Simulation summary

a-In–Ga–Zn–O with cation ratio In:Ga:Zn = 2:1:1, O atom (of a hydroxyl; neighbours In at 2.07 Å (which has 5 O), Zn at 2.15 Å (4 O); H at 0.976 Å; 0.98 Å from the defect) at an O vacancy holding two H (charge +2; as one H on metal and a hydroxyl; the missing O was bonded to 2 In and 2 Zn; nearest metals Zn at 1.9 Å, In at 2.2 Å, In at 2.2 Å, Zn at 2.6 Å and Zn at 3.5 Å) by LAK on r2SCAN geometries (remark: such values missed their lab check; a learned potential made the glass) -> nuclear quadrupole coupling constant C_Q of ¹⁷O -5.89 MHz, electric field gradient asymmetry parameter 0.73